DFT results

Te<sub>3</sub>SeO<sub>8</sub> (001) [P-1] covered by Cu<sub>2</sub>CdSiS<sub>4</sub> (010) [Pmn2<sub>1</sub>] by r2SCAN+rVV10 with HSE06 band edges => valence band step from the substrate to the film 1.70 eV, conduction band step from the substrate to the film 0.140 eV
TaON (11-1) [P2<sub>1</sub>/c] covered by AgInO<sub>2</sub> (01-12) [R-3m] by r2SCAN+rVV10 with HSE06 band edges => valence band step from the substrate to the film -0.0826 eV, conduction band step from the substrate to the film -1.54 eV